{"formula": "MoCp adsorbed on Mo(321)", "xc": "r²SCAN+rVV10//rev-vdW-DF2", "remark": "the same calculation in rev-vdW-DF2 missed its lab check", "formation energy, ΔE_form, using solid Mo, CH4 gas and H2 gas as references [eV]": 4.27}
{"formula": "surface-bound MoO(NH3)Cl on (001)-oriented, Mo/N-terminated beta-phase Mo2N", "xc": "r²SCAN+rVV10//rev-vdW-DF2", "remark": "the same calculation in rev-vdW-DF2 missed its lab check", "ΔE_f (vs. Mo(s), HCl(g), NH3(g), H2O(g), H2(g)) [eV]": -3.87}
{"formula": "O_i in a-In-Ga-Zn-O (In:Ga:Zn = 5:1:6)", "case": "at a site where it rests at charge 0 as a peroxide ion, with O bonded to In at 2.17 Å, Zn at 2.21 Å, In at 2.55 Å, and O bonded to In at 2.13 Å, In at 2.38 Å, In at 2.41 Å, Fermi level at the conduction band minimum, against ½O2", "xc": "HISS", "remark": "a learned potential made the glass; not checked against measurements, and a related check on crystals missed; a single hole may be bound too weakly; one site in one model", "formation energy at charge -1 [eV]": 0.14}
{"formula": "RhH(CO)2 adsorbed on the Al/Rh-terminated RhAl(110) surface", "xc": "optB88-vdW//rev-vdW-DF2", "remark": "the same calculation in rev-vdW-DF2 missed its lab check", "formation energy w.r.t. Rh(s) + CH4(g) + H2O(g) + H2(g) [eV]": 2.02}
{"formula": "COOH adsorbed on Ru(10-11)", "xc": "r²SCAN+rVV10//rev-vdW-DF2", "remark": "the same calculation in rev-vdW-DF2 missed its lab check", "formation energy referenced to gas-phase H2O, CH4 and H2 [eV]": 0.84}
{"formula": "SiOCH(CH2N(CH3)2)(CH3) adsorbed on Si-terminated NiSi2(111)", "xc": "RPBE//rev-vdW-DF2", "remark": "the same calculation in rev-vdW-DF2 missed its lab check", "E_f vs. CH4(g), NH3(g), H2O(g), SiH4(g) and H2(g) [eV]": 5.85}
{"formula": "cyclo[C(CH3)(SiI2)CHCHCHCH] adsorbate on the Si-terminated PtSi(011) facet (axes b < a < c)", "xc": "rev-vdW-DF2", "remark": "this method missed its lab check", "formation energy with CH4(g), SiH4(g), HI(g) and H2(g) as reference species [eV]": 2.36}
{"formula": "cyclic surface species cyclo[C(CHCH2)CHCHCHCH] on the mixed aluminum/cobalt-terminated CoAl(110) face", "xc": "rev-vdW-DF2", "remark": "this method missed its lab check", "ΔE_form (ref. CH4(g) and H2(g)) [eV]": 6.03}
{"formula": "HfNI2 adsorbed on Hf/N-terminated HfN(100)", "xc": "r²SCAN+rVV10//rev-vdW-DF2", "remark": "the same calculation in rev-vdW-DF2 missed its lab check; the program warned about an electronic state", "formation energy w.r.t. Hf(s) + HI(g) + NH3(g) + H2(g) [eV]": -6.15}
{"formula": "interstitial hydrogen near the interface between amorphous SiO2 and amorphous InGaZnO4 in model 2", "case": "amorphous InGaZnO4 layer, 3.1 Å away from interface 1, bonded to 1 oxygen when the charge is +1 and to 1 zinc when it is -1, Fermi level at the top of the valence band of amorphous InGaZnO4, with respect to H2 molecules", "xc": "r2SCAN", "remark": "one site in one model; its depth differs with its charge; not checked against measurements", "formation energy of the defect with charge q = -1 [eV]": 2.97}
{"formula": "cyclo[CCHCHCHCH]/Mo5Si3(110) adsorption system (Si-terminated surface)", "xc": "r²SCAN+rVV10//rev-vdW-DF2", "remark": "the same calculation in rev-vdW-DF2 missed its lab check", "ΔE_form (ref. CH4(g) and H2(g)) [eV]": 6.08}
{"formula": "IrO(acac) adsorbed on the Ir(111) surface", "case": "acac: acetylacetonate", "xc": "RPBE//rev-vdW-DF2", "remark": "the same calculation in rev-vdW-DF2 missed its lab check", "formation energy w.r.t. Ir(s) + CH4(g) + H2O(g) + H2(g) [eV]": 8.10}
{"formula": "CH3O adsorbed on Ni(111)", "xc": "r²SCAN+rVV10//rev-vdW-DF2", "remark": "the same calculation in rev-vdW-DF2 missed its lab check", "formation energy referenced to gas-phase CH4, H2O and H2 [eV]": 0.31}
{"formula": "interstitial N2 molecule in 2:1:2 amorphous In-Ga-Zn oxide (ratio In:Ga:Zn)", "case": "adjacent to a void, where the 0 charge state is an intact N2 molecule with one N coordinated to no cation and the other to Zn at 2.34 Å, E_F at the conduction band edge, with respect to gaseous N2", "xc": "DD-PBE0", "remark": "a learned potential made the glass; not checked against measurements; without dispersion; one site in one model", "formation energy at charge 0 [eV]": 1.69}
{"formula": "H interstitial in amorphous In-Zn-O (In:Zn = 1:1)", "case": "site-averaged, Fermi level at the conduction band minimum (n-type limit), ½H2 reference", "xc": "HSE06", "remark": "a learned potential made the glass; not checked against measurements", "formation energy at charge +1 [eV]": -1.06}
{"formula": "interstitial O in amorphous Ga-Zn oxide (Ga:Zn = 1:5)", "case": "at a site where it rests at charge 0 as a peroxide ion, with O bonded to Zn at 1.99 Å, Zn at 2.02 Å, and O bonded to Zn at 2.05 Å, Zn at 2.12 Å, Fermi level at the conduction band minimum, against ½O2", "xc": "r2SCAN", "remark": "a learned potential made the glass; not checked against measurements, and a related check on crystals missed; a single hole may be bound too weakly; one site in one model", "formation energy at charge -1 [eV]": -0.75}
{"formula": "P2 adsorbed on Al-terminated Al3Ta(110)", "xc": "r²SCAN+rVV10//rev-vdW-DF2", "remark": "the same calculation in rev-vdW-DF2 missed its lab check", "ΔE_form (ref. PH3(g) and H2(g)) [eV]": -2.09}
{"formula": "Cl_O defect in a-In-Ga-Zn-O with a cation ratio of In:Ga:Zn = 2:3:1", "case": "on a threefold O site with Ga (1.84, 1.87 Å) and In (2.07 Å) neighbors in the defect-free host, Fermi energy at the conduction band edge, with respect to ½Cl2 and ½O2", "xc": "DD-PBE0", "remark": "a learned potential made the glass; not checked against measurements; one site in one model", "formation energy at charge +1 [eV]": 2.77}
{"formula": "CHCHCHCHCHC* on γ-TiAl(110) with Al termination", "xc": "optB88-vdW//rev-vdW-DF2", "remark": "the same calculation in rev-vdW-DF2 missed its lab check", "ΔE_form (ref. CH4(g) and H2(g)) [eV]": 6.21}
{"formula": "F on O's site in amorphous In-Ga-Zn oxide (In:Ga:Zn = 4:1:1)", "case": "at an O site originally bonded to In at 2.11 Å, In at 2.11 Å, In at 2.11 Å, Fermi level at the conduction band minimum, against ½F2 and ½O2", "xc": "HSE06", "remark": "a learned potential made the glass; not checked against measurements; one site in one model; may include the glass's own relaxation", "formation energy at charge +1 [eV]": -1.15}
{"formula": "NbH2 adspecies on the Si termination of NbSi2(10-12)", "xc": "RPBE//rev-vdW-DF2", "remark": "the same calculation in rev-vdW-DF2 missed its lab check; the surface itself rearranges", "E_form (ref. Nb(s), H2(g)) [eV]": -0.32}
{"formula": "CoI_ads on cobalt (0001)", "xc": "optB88-vdW//rev-vdW-DF2", "remark": "the same calculation in rev-vdW-DF2 missed its lab check", "formation energy, ΔE_form, using solid Co, HI gas and H2 gas as references [eV]": -1.03}
{"formula": "self-trapped holes (a peroxide at charge +2) in amorphous InGaZnO4 of low density (4.75 g/cm³)", "case": "on atoms within a few Å of an O site at the top of the valence band, originally bonded to Zn at 1.92 Å, Zn at 1.94 Å, In at 2.12 Å, Fermi level at the conduction band minimum, against the perfect film", "xc": "r2SCAN", "remark": "a learned potential made the glass; not checked against measurements, and a related check on crystals missed; a single hole may be bound too weakly; one site in one model; the holes would rather be in the valence band", "formation energy at charge +1 [eV]": 1.66}
{"formula": "Cl_O defect in a-In-Ga-Zn-O with a cation ratio of In:Ga:Zn = 3:1:1", "case": "E_F = E_C, referenced to ½Cl2 and ½O2, O site with neighbors Zn (1.96 Å), Zn (2.06 Å), In (2.08 Å) and Zn (2.14 Å) in the pristine host", "xc": "HISS", "remark": "a learned potential made the glass; not checked against measurements; one site in one model", "formation energy at charge +1 [eV]": 1.28}
{"formula": "SiCl adsorbed on Co/Si-terminated CoSi(100) precovered with 16.2 Si per nm²", "case": "1.17 nm² cell", "xc": "r²SCAN+rVV10//rev-vdW-DF2", "remark": "the same calculation in rev-vdW-DF2 missed its lab check on clean surfaces; the surface itself rearranges; the layer rearranges into a lower form than its reference; an adsorbed state may be short-lived; the layer is metastable; the slab's lower magnetic state isn't used", "formation energy referenced to gas-phase SiH4, HCl and H2 [eV]": -2.01, "ΔΔE_ads vs. clean surface (positive = weaker binding) [eV]": -0.50}
{"formula": "NH2 on Si-terminated C54-TiSi2(111)", "xc": "rev-vdW-DF2", "remark": "this method missed its lab check", "ΔE_form (ref. NH3(g) and H2(g)) [eV]": -0.77}
{"formula": "Ta(N(CH3)2) adsorbed on N-terminated ε-TaN(10-11)", "xc": "r²SCAN+rVV10//rev-vdW-DF2", "remark": "the same calculation in rev-vdW-DF2 missed its lab check", "formation energy w.r.t. Ta(s) + CH4(g) + NH3(g) + H2(g) [eV]": 1.45}
{"formula": "TiBr adsorbed on the N/Ti-terminated TiN(100) surface", "xc": "RPBE//rev-vdW-DF2", "remark": "the same calculation in rev-vdW-DF2 missed its lab check", "formation energy, ΔE_form, using solid Ti, HBr gas and H2 gas as references [eV]": -0.17}
{"formula": "CCHCHCHCCHC_ads on rhodium (211)", "xc": "RPBE//rev-vdW-DF2", "remark": "the same calculation in rev-vdW-DF2 missed its lab check", "ΔE_form (ref. CH4(g) and H2(g)) [eV]": 9.05}
{"formula": "atomic C adsorbed on Ni/Si-terminated NiSi(111) precovered with 13.0 Si per nm²", "case": "1.16 nm² cell", "xc": "RPBE//rev-vdW-DF2", "remark": "the same calculation in rev-vdW-DF2 missed its lab check on clean surfaces; the surface itself rearranges", "ΔE_form (ref. CH4(g) and H2(g)) [eV]": 2.88, "ΔΔE_ads vs. clean surface (positive = weaker binding) [eV]": 0.62}
{"formula": "N_O defect in a-In-Ga-Zn-O with a cation ratio of In:Ga:Zn = 2:1:3", "case": "O site initially coordinated by four In (2.19, 2.22, 2.23, 2.25 Å), Fermi level at the CBM, chemical potentials from ½N2 and ½O2", "xc": "HSE06", "remark": "a learned potential made the glass; not checked against measurements, and a related check on crystals missed; a single hole may be bound too weakly; one site in one model; includes a lasting rearrangement of the glass", "formation energy at charge 0 [eV]": 4.79}
{"formula": "O_i in a-In-Ga-Zn-O (In:Ga:Zn = 1:2:1)", "case": "at a site where it rests at charge 0 as a peroxide ion, with O bonded to Ga at 1.89 Å, Zn at 2.09 Å, and O bonded to Zn at 2.03 Å, In at 2.16 Å, Fermi level at the conduction band minimum, against ½O2", "xc": "HSE06 (relaxed in HSE06)", "remark": "a learned potential made the glass; not checked against measurements, and a related check on crystals missed; one site in one model; a lower form of another sort isn't counted", "formation energy at charge -1 [eV]": 0.52}